First-principles data

Crystal; System; Theory; Remark; Energy relative to the wurtzite phase [meV per formula unit]
layered hexagonal AlN (layers constrained to be planar) with 41.7% of all cations replaced by Sc, exclusively in alternate basal planes; variable-cell relaxation to zero stress, Al28Sc20N48 supercell; r2SCAN+rVV10; not checked against measurements; 78.5
zb-GaN:Ca,Hf with Ca on 16.7% and Hf on 16.7% of cation sites; no applied stress, one SQS realization with cell contents Ga32Ca8Hf8N48; LDA; not checked against measurements; 43.3
rocksalt-structured Al0.67Sc0.33N with substitutional Ti (18.8% of cation sites) and charge-compensating cation vacancies (6.25% of cation sites); no applied stress, one SQS realization with cell contents Al20Sc16Ti9N48; HSE06 on r2SCAN+rVV10 geometries; the same calculation in r2SCAN+rVV10 missed its lab check; -25.7
Zn/Ta co-doped rocksalt GaN with 8.33% Zn and 4.17% Ta on the cation sites; no applied stress, one SQS realization with cell contents Ga42Zn4Ta2N48; r2SCAN+rVV10; this method missed its lab check; 788.1